LiNiVO4 (space group No. 74), temperature: 300 by Boltzmann equation in PET-OMat, on a structure that the potential relaxed and DFT didn't (remark: without scattering by spins) -> isotropic average of the lattice thermal conductivity κ_l at 300 K from MLP-based BTE calculations 5.83 W m-1 K-1, maximum directional lattice thermal conductivity κ_lat at T = 300 K (BTE with MLIP force constants) 6.72 W m-1 K-1, smallest principal value of the MLIP-based BTE lattice thermal conductivity tensor at 300 K 4.69 W m-1 K-1, κ_L anisotropy (max/min) at 300 K from the phonon BTE with an ML potential 1.43, κ_L,avg (300 K, isotopically pure, BTE, MLIP) 5.87 W m-1 K-1, lattice contribution to the a-axis thermal conductivity at 300 K (MLFF + BTE) 6.72 W m-1 K-1
LaSeF (space group P63/mmc), temperature: 300 by Boltzmann equation in PET-MAD, on a structure that the potential relaxed and DFT didn't -> isotropic average of the lattice thermal conductivity κ_l at 300 K from MLP-based BTE calculations 4.16 W m-1 K-1, maximum directional lattice thermal conductivity κ_lat at T = 300 K (BTE with MLIP force constants) 4.38 W m-1 K-1, smallest principal value of the MLIP-based BTE lattice thermal conductivity tensor at 300 K 3.74 W m-1 K-1, κ_L anisotropy (max/min) at 300 K from the phonon BTE with an ML potential 1.17, κ_L,avg (300 K, isotopically pure, BTE, MLIP) 4.24 W m-1 K-1, mean relative phonon linewidth at 300 K (BTE, machine-learning potential) 1.62 %
Cu3Mo2O8(OH)2 (space group No. 2), temperature: 300 by Boltzmann equation in PET-OMat, on a structure that the potential relaxed and DFT didn't (remark: without scattering by spins) -> isotropic average of the lattice thermal conductivity κ_l at 300 K from MLP-based BTE calculations 1.47 W m-1 K-1, maximum directional lattice thermal conductivity κ_lat at T = 300 K (BTE with MLIP force constants) 2.07 W m-1 K-1, smallest principal value of the MLIP-based BTE lattice thermal conductivity tensor at 300 K 0.98 W m-1 K-1, κ_L anisotropy (max/min) at 300 K from the phonon BTE with an ML potential 2.12, κ_L,avg (300 K, isotopically pure, BTE, MLIP) 1.48 W m-1 K-1, lattice contribution to the a-axis thermal conductivity at 300 K (MLFF + BTE) 1.57 W m-1 K-1
Ho2O2S (space group No. 164), temperature: 300 by Boltzmann equation in PET-OMat, on a structure that the potential relaxed and DFT didn't -> isotropic average of the lattice thermal conductivity κ_l at 300 K from MLP-based BTE calculations 12.90 W m-1 K-1, maximum directional lattice thermal conductivity κ_lat at T = 300 K (BTE with MLIP force constants) 15.08 W m-1 K-1, smallest principal value of the MLIP-based BTE lattice thermal conductivity tensor at 300 K 8.52 W m-1 K-1, κ_L anisotropy (max/min) at 300 K from the phonon BTE with an ML potential 1.77, κ_L,avg (300 K, isotopically pure, BTE, MLIP) 12.93 W m-1 K-1, mean relative phonon linewidth at 300 K (BTE, machine-learning potential) 1.27 %
CaBi2Te4 (space group R-3m), temperature: 300 by Boltzmann equation in PET-MAD, on a structure that the potential relaxed and DFT didn't -> isotropic average of the lattice thermal conductivity κ_l at 300 K from MLP-based BTE calculations 1.85 W m-1 K-1, maximum directional lattice thermal conductivity κ_lat at T = 300 K (BTE with MLIP force constants) 2.45 W m-1 K-1, smallest principal value of the MLIP-based BTE lattice thermal conductivity tensor at 300 K 0.64 W m-1 K-1, κ_L anisotropy (max/min) at 300 K from the phonon BTE with an ML potential 3.85, κ_L,avg (300 K, isotopically pure, BTE, MLIP) 1.86 W m-1 K-1, mean relative phonon linewidth at 300 K (BTE, machine-learning potential) 1.96 %
CsYZnTe3 (space group No. 63), temperature: 300 by Boltzmann equation in PET-OMAD, on a structure that the potential relaxed and DFT didn't -> isotropic average of the lattice thermal conductivity κ_l at 300 K from MLP-based BTE calculations 0.84 W m-1 K-1, maximum directional lattice thermal conductivity κ_lat at T = 300 K (BTE with MLIP force constants) 1.28 W m-1 K-1, smallest principal value of the MLIP-based BTE lattice thermal conductivity tensor at 300 K 0.30 W m-1 K-1, κ_L anisotropy (max/min) at 300 K from the phonon BTE with an ML potential 4.23, κ_L,avg (300 K, isotopically pure, BTE, MLIP) 0.85 W m-1 K-1, mean relative phonon linewidth at 300 K (BTE, machine-learning potential) 3.20 %
Ga4GeO7 (space group No. 31), temperature: 300 by Boltzmann equation in PET-MAD, on a structure that the potential relaxed and DFT didn't -> isotropic average of the lattice thermal conductivity κ_l at 300 K from MLP-based BTE calculations 3.22 W m-1 K-1, maximum directional lattice thermal conductivity κ_lat at T = 300 K (BTE with MLIP force constants) 3.46 W m-1 K-1, smallest principal value of the MLIP-based BTE lattice thermal conductivity tensor at 300 K 2.83 W m-1 K-1, κ_L anisotropy (max/min) at 300 K from the phonon BTE with an ML potential 1.22, κ_L,avg (300 K, isotopically pure, BTE, MLIP) 3.23 W m-1 K-1, mean relative phonon linewidth at 300 K (BTE, machine-learning potential) 1.88 %
LaSiBO5 (space group No. 144), temperature: 300 by Boltzmann equation in PET-MAD, on a structure that the potential relaxed and DFT didn't -> isotropic average of the lattice thermal conductivity κ_l at 300 K from MLP-based BTE calculations 2.91 W m-1 K-1, maximum directional lattice thermal conductivity κ_lat at T = 300 K (BTE with MLIP force constants) 4.29 W m-1 K-1, smallest principal value of the MLIP-based BTE lattice thermal conductivity tensor at 300 K 2.22 W m-1 K-1, κ_L anisotropy (max/min) at 300 K from the phonon BTE with an ML potential 1.93, κ_L,avg (300 K, isotopically pure, BTE, MLIP) 2.94 W m-1 K-1, mean relative phonon linewidth at 300 K (BTE, machine-learning potential) 1.80 %
AlSe (space group No. 194), temperature: 300 by Boltzmann equation in PET-MAD, on a structure that the potential relaxed and DFT didn't -> isotropic average of the lattice thermal conductivity κ_l at 300 K from MLP-based BTE calculations 28.19 W m-1 K-1, maximum directional lattice thermal conductivity κ_lat at T = 300 K (BTE with MLIP force constants) 41.69 W m-1 K-1, smallest principal value of the MLIP-based BTE lattice thermal conductivity tensor at 300 K 1.17 W m-1 K-1, κ_L anisotropy (max/min) at 300 K from the phonon BTE with an ML potential 35.53, κ_L,avg (300 K, isotopically pure, BTE, MLIP) 31.39 W m-1 K-1, mean relative phonon linewidth at 300 K (BTE, machine-learning potential) 0.70 %
LiPN2 (space group No. 122), temperature: 300 by Boltzmann equation in PET-MAD, on a structure that the potential relaxed and DFT didn't -> isotropic average of the lattice thermal conductivity κ_l at 300 K from MLP-based BTE calculations 39.86 W m-1 K-1, maximum directional lattice thermal conductivity κ_lat at T = 300 K (BTE with MLIP force constants) 42.37 W m-1 K-1, smallest principal value of the MLIP-based BTE lattice thermal conductivity tensor at 300 K 38.61 W m-1 K-1, κ_L anisotropy (max/min) at 300 K from the phonon BTE with an ML potential 1.10, κ_L,avg (300 K, isotopically pure, BTE, MLIP) 41.72 W m-1 K-1, mean relative phonon linewidth at 300 K (BTE, machine-learning potential) 0.54 %
BaSn2P2 (space group No. 166), temperature: 300 by Boltzmann equation in PET-MAD, on a structure that the potential relaxed and DFT didn't -> isotropic average of the lattice thermal conductivity κ_l at 300 K from MLP-based BTE calculations 6.06 W m-1 K-1, maximum directional lattice thermal conductivity κ_lat at T = 300 K (BTE with MLIP force constants) 7.43 W m-1 K-1, smallest principal value of the MLIP-based BTE lattice thermal conductivity tensor at 300 K 3.32 W m-1 K-1, κ_L anisotropy (max/min) at 300 K from the phonon BTE with an ML potential 2.24, κ_L,avg (300 K, isotopically pure, BTE, MLIP) 6.58 W m-1 K-1, mean relative phonon linewidth at 300 K (BTE, machine-learning potential) 0.78 %
ordered CdTe0.5Se0.5 (space group No. 122), temperature: 300 by Boltzmann equation in PET-MAD, on a structure that the potential relaxed and DFT didn't -> isotropic average of the lattice thermal conductivity κ_l at 300 K from MLP-based BTE calculations 4.37 W m-1 K-1, maximum directional lattice thermal conductivity κ_lat at T = 300 K (BTE with MLIP force constants) 4.41 W m-1 K-1, smallest principal value of the MLIP-based BTE lattice thermal conductivity tensor at 300 K 4.28 W m-1 K-1, κ_L anisotropy (max/min) at 300 K from the phonon BTE with an ML potential 1.03, κ_L,avg (300 K, isotopically pure, BTE, MLIP) 4.40 W m-1 K-1, mean relative phonon linewidth at 300 K (BTE, machine-learning potential) 3.00 %